the gas-phase addition reaction of MoO2I2 with CH3OH giving Mo(OHCH2O)(OH)I2 was studied in ωB97M-V on a saddle from the learned potential OrbMol-v2 (remark: not checked against measurements; DFT didn't confirm this saddle), where its relative electronic energy ΔE of the singlet TS (separated reactants as zero) equals 240.1 kJ/mol.

Within transition-state theory on HSE06-D3(BJ)//r²SCAN+rVV10, the etch step (*Si)3Si• + BCl3(g) → (*Si)3SiCl + BCl2(g) (the dangling bond taking Cl from BCl3) on Si(111) with every top Si atom bearing a single F (in-plane supercell area: 1.15 nm2) (remark: this method missed its lab check on barriers; semilocal DFT tends to lower or remove radicals' barriers; the products lie above the transition state) is found to have a log10 of the reaction rate per free site (s⁻¹) from the gas at 1 Torr and 25 °C of -12.3, a log10 of the reaction rate per free site (s⁻¹) from the gas at 1 Torr and 250 °C of -6.0, a log10 of the reaction rate per free site (s⁻¹) from the gas at 1 Torr and 600 °C of -2.4, a log10 of the surface reaction rate constant in s⁻¹ at 25 °C, from the adsorbed state of -6.8, a log10 of the surface reaction rate constant in s⁻¹ at 250 °C, from the adsorbed state of 1.6 and a log10 of the surface reaction rate constant in s⁻¹ at 600 °C, from the adsorbed state of 6.1.

the monoclinic polymorph of Hf0.5Zr0.5O2 (space group P21/c) (epitaxially strained to the (101) plane of the polar phase at +3% biaxial strain, in its own lowest-energy orientation, single Hf16Zr16O64 SQS) was studied in DFT-LDA (remark: not checked against measurements), where its shortest edge length of the pseudo-cubic unit cell equals 4.966 Å, its intermediate pseudocubic lattice parameter equals 5.074 Å and its maximum pseudocubic lattice parameter equals 5.147 Å.

Nb_Ti in rutile titanium dioxide [P42/mnm] was studied in r²SCAN with HSE06 band edges + a polaron self-interaction correction (remark: this method missed its lab check on levels), where its ZPL energy for hole capture by the 0 charge state equals 3.21 eV, its d_FC (hole capture, initial charge state 0) equals 0.66 eV, its average vibrational quantum for hole capture by a center of charge 0 equals 80 meV, its lower bound on the Huang–Rhys factor S for hole capture in charge state 0 equals 8.2, its classical hole capture barrier from the configuration coordinate diagram (initial charge 0) equals 2.46 eV and its spectral width of the emission at T = 300 K (h⁺ capture, initial q = 0) equals 0.57 eV.

Within scalar-relativistic r²SCAN, an isolated pair of neutral K and Ag atoms (lowest electronic state found, the interaction energy over the bare nuclei's repulsion) (remark: not checked against measurements) is found to have a Coulomb screening factor for atoms 1.2 Å apart of 0.00504, a Coulomb screening factor for atoms 1.3 Å apart of 0.00362, a Coulomb screening factor for atoms 1.4 Å apart of 0.00258, a Coulomb screening factor for atoms 1.5 Å apart of 0.00182, a Coulomb screening factor for atoms 1.6 Å apart of 0.00126 and a Coulomb screening factor for atoms 1.8 Å apart of 0.000572.

the gas-phase dissociative electron attachment e⁻ + Ru(acac)(CO)2 → Ru(CO)2 + acac⁻ (acac: acetylacetonato) was studied in r²SCAN-D4//ωB97X-D3(BJ) (remark: not checked against measurements), where its thermochemical reaction threshold ΔE(0 K) equals 1.73 eV.

The reaction Hf(OtBu)4 → Hf(OtBu)3* + OtBu* (Hf(OtBu)4 = tetrakis(tert-butoxo)hafnium) on pristine C54-TiSi2(001) (1.57 nm² periodic slab model) was studied in r²SCAN+rVV10 (remark: the saddle may be that of another motion; the slab has a lower form), where its q_B(reacting Ti, TS) from Bader charge analysis equals 1.42 e, its q_B(reacting Hf, TS) from Bader charge analysis equals 2.23 e and its q_B(reacting O, TS) from Bader charge analysis equals -1.24 e.

the aqueous cleavage of the Si-Si bond of SiH(NH2)2-SiH3 (a cluster model of silicon-rich nitride) by HF2⁻ (3 additional explicit water molecules, 1 M etchant, associative mechanism) was studied in PBE0-D3(BJ)/SMD//B3LYP-D4 (remark: this method missed its lab check; the change with temperature is unreliable; probably overstates the barrier, as another protonated group would leave first), where its lg(k/s⁻¹) per bond from Eyring theory at 80 °C and c(etchant) = 1 mol/L equals 2.9.

Within r²SCAN+rVV10, the reaction Ru(tmm)(CO)3 → Ru(tmm)(CO)2* + CO (Ru(tmm)(CO)3 = tricarbonyl(trimethylenemethane)ruthenium) on a-SiO2 surface terminated by 4.1 Si-CH3 nm⁻² (1.45 nm² periodic slab model) (remark: may include the release of crowding strain; one patch of a glass that a learned potential made; the slab may have a lower form) is found to have a bond distance of the new Ru-O bond in the final state of 2.35 Å.

the F_O defect in a-In-Ga-Zn-O with a cation ratio of In:Ga:Zn = 2:1:1 (O site originally coordinated by Zn (1.98 Å) and three In (2.07, 2.15 and 2.28 Å)) was studied in r²SCAN (remark: a learned potential made the glass; not checked against measurements; one site in one model; in a larger cell the conduction band may take its electrons), where its E_CBM - E(+1/-1) equals -0.68 eV.

The etch step (*N)2SiF2 + H(g) → (*N)SiF2• + *NH (H• breaking the Si-N back bond, from the N side; once the site has reacted with 1 HF; the site also has a dative bond to *NH2) on β-Si3N4(0001) surface with 6.0 NH2 and 6.0 NH groups per nm² (in-plane supercell area: 1.50 nm2) was studied in r²SCAN+rVV10 (remark: its electronic state is in doubt), where its length of the N–H bond formed in the reaction, in the product geometry equals 1.01 Å.

Within r²SCAN on PBEsol geometries, HfAl with an amorphous structure (prepared by the melt-quenching technique) (remark: a learned potential made the glass) is found to have a total DOS per atom at the Fermi energy of 0.63 states/(eV atom) and an energy above the Cmcm crystal of 0.216 eV/atom.